Computed values

Formula & Case & Functional & Remark & Share of the named motion in the band [%] \\
\hline
OH-terminated α-cristobalite SiO$_{2}$(101) with 4.9 single Si-OH groups per nm² & band of the antisymmetric Ru-C stretch of C bonded to O and Ru (one mode per cell) at the reacting site after the step O-Ru(C5H5)(CO)2* + H2O → O-Ru(OH)(CO)2* + CpH (earlier: RuCpEt(CO)2 binds at O-H and loses Et as C2H6), simulation cell of 1.6 nm² & r²SCAN+rVV10 & the product may have lower forms; less sure, as it couples to atoms that were held & 60 \\